Simulation summary

formula  space group  case  theory  remark  result
bare (111) face of copper  -  RuO4 adsorbed on a full inhibitor layer of acetic acid (bound by AcOH → C2H3O2* + ½ H2; 6.7 per nm²), less one molecule per cell,, 1.48 nm² supercell, gas pressure 10 Pa  transition-state theory on r2SCAN+rVV10  not checked against measurements; the inhibitors move aside, over an unknown barrier; with estimated vibrations  lg θ_eq for molecular adsorption at 250 °C, with no reactions considered 0.0
antipolar orthorhombic (Pbca) ZrO2 with Sr on 3.12% of the cation sites and compensating vacancies on 1.56% of the O sites  -  clamped to the polar phase's (001) plane at 0% biaxial strain, in its own lowest orientation, one quasi-random Zr31SrO63 cell  HSE06 on r2SCAN+rVV10 geometries  not checked against measurements  calculated E_g (counting any defect levels) 5.36 eV
sulfur–palladium neutral-atom pair in isolation  -  for the lowest-energy unrestricted determinant found  scalar-relativistic r2SCAN  spin-contaminated, so the true ground state's may differ  net unpaired electron count at an internuclear distance of 0.3 Å 2
BaCu8As4  I4/m, no. 87  r2SCAN-relaxed structure  r2SCAN+SOC  -  areal ballistic conductance for transport normal to the (001) plane 0.466 ×10¹⁵ S/m²; areal ballistic conductance for transport normal to the (100) plane 0.229 ×10¹⁵ S/m²; areal ballistic conductance for transport normal to the (110) plane 0.235 ×10¹⁵ S/m²; areal ballistic conductance for transport normal to the (101) plane 0.451 ×10¹⁵ S/m²; areal ballistic conductance for transport normal to the (111) plane 0.436 ×10¹⁵ S/m²
6-layer stack of InSe in AbbA BccB AbbA BccB AbbA BccB stacking  -  site letters run upward through the stack, cations lowercase and anions uppercase  r2SCAN+rVV10  not checked against measurements  mean on-site electrostatic potential of layer 2 with respect to that of layer 1 (layers labeled from the bottom) 12.0 mV; charge transfer (CT) in electrons from lower layer 1 to upper layer 2 0.22 ×10¹² cm⁻²; mean on-site electrostatic potential of layer 3 with respect to that of layer 2 (layers labeled from the bottom) 3.8 mV; charge transfer (CT) in electrons from lower layer 2 to upper layer 3 -0.38 ×10¹² cm⁻²; mean on-site electrostatic potential of layer 4 with respect to that of layer 3 (layers labeled from the bottom) -2.7 mV; charge transfer (CT) in electrons from lower layer 3 to upper layer 4 0.36 ×10¹² cm⁻²
polar orthorhombic HfO2 (space group Pca2₁)  -  (101) film with ε_xx = ε_yy = -2% in the film plane, monodomain, index 1 for the long axis, index 3 for the polarization direction relative to fluorite  r²SCAN  not checked against measurements  piezoelectric stress coefficient e33 -1.51 C/m2; piezoelectric stress coefficient e31 -1.67 C/m2; piezoelectric stress coefficient e32 -1.74 C/m2; piezoelectric stress coefficient e15 -0.28 C/m2; piezoelectric stress coefficient e24 0.63 C/m2
Nb5Se4  I4/m, no. 87  r2SCAN-relaxed structure  r2SCAN+SOC + Boltzmann transport with a constant mean free path  not checked against measurements  three-axis average of the transverse orbital MR at a field-mean free path product of 100 T nm 3.0 %; three-axis average of the transverse orbital MR at a field-mean free path product of 1000 T nm 70 %; three-axis-averaged longitudinal orbital magnetoresistance at Bλ = 100 T·nm 1.7 %; three-axis-averaged longitudinal orbital magnetoresistance at Bλ = 1000 T·nm 30 %
clean α-Al2O3(0001)  -  C atom (bonded to H, O and 2 C) of intact adsorbed AlMe2(OiPr), surface concentration Γ = 0.73 nm⁻²  HSE06 ΔSCF on r2SCAN+rVV10 geometries  not checked against measurements; at best metastable, as a reacted form is lower  ΔBE(C 1s) vs. C bonded to H, O and 2 C in AlMe2(OiPr)(g) 0.15 eV
amorphous phase of In-Ga-Zn-O with 4:1:1 cation stoichiometry  -  In atom (neighbours O at 2.13, 2.13, 2.14 and 2.14 Å; H at 1.83 Å; nearest metal Zn at 3.16 Å; 1.83 Å from the defect) at interstitial H (charge -1; as H on metal; nearest metals In at 1.8 Å, Zn at 2.1 Å, In at 2.6 Å, Zn at 2.8 Å and In at 3.0 Å)  r²SCAN  not checked against measurements; a learned potential made the glass; usually not the lowest form at this charge; without the cell's charged background, about 0.2 eV higher per unit of positive charge; with the core hole its sign may differ  initial-state indium 1s core-electron binding energy minus its mean value in the film without defects 0.15 eV; In 1s binding energy shift in the initial-state approximation, relative to the same atom without the defect -0.24 eV
clean bixbyite In2O3(111)  -  ligand transfer O* + SOCl2 → O-SOCl* + Cl*, which hands Cl to a top In atom (originally bonded to 5 O), 1.78 nm² surface cell  RPBE//r2SCAN+rVV10  not checked against measurements; the barrier may be largely the molecule's release from another site; the ligand ends on another atom  ΔE‡ relative to the adsorbed state 0.82 eV; E_TS relative to the separated reactants 0.75 eV; E_a,rev 1.90 eV
bare Si(001)-(2×1) surface, biaxial strain −1.5%  -  reaction Si2H6(g) → Si2H5* + H* (dissociative adsorption) at the two atoms of one dimer (bare Si and bare Si), 2.29 nm² surface cell  r2SCAN+rVV10  -  ΔZPE‡ (transition state minus adsorbed state) -0.01 eV; ΔE_ZPE of the TS with respect to the separated reactants 0.00 eV; zero-point energy correction to the adsorption energy before reaction 0.02 eV; ZPE correction to the reaction energy, separated reactants → product 0.04 eV
solid NiCl2  R-3m  etch reaction NiCl2(s) + 2 PEt3(g) → NiCl2(PEt3)2(g)  r2SCAN+rVV10  another spin state is close in energy  overall reaction energy per atom removed -0.92 eV
dissociative electron attachment to gas-phase YH3 yielding H⁻ and YH2  -  -  CCSD(T)//ωB97X-D3(BJ)  not checked against measurements  thermodynamic threshold energy at 0 K 2.37 eV
C_Si in Ti5Si3(0001) (top surface layer, Si/Ti-terminated)  -  -  rev-vdW-DF2  this method missed its lab check on pure metals  C-on-Si formation energy E_form (chemical potentials: gas-phase CH4 − 2 H2 for C, elemental solid for Si) 1.60 eV; segregation energy relative to the equivalent site 5.1 Å below the surface (negative if this site is favored) -1.24 eV
single adatom of Co on Ru(0001) with one quarter of its top-layer sites taken by Ni  -  -  GGA-PBEsol  not checked against measurements; the added element's arrangement is assumed  minimum activation energy for surface diffusion by hopping 0.508 eV
SiH3(NiPr2) on β-Si3N4(0001) with surface coverages of 6.0 OH/nm² and 6.0 NH/nm²  -  molecular adsorption, coverage 0.67 nm⁻²  rev-vdW-DF2//r2SCAN+rVV10  not checked against measurements; the surface is metastable, as it has a lower form  E_ads (negative for stable adsorption) -0.69 eV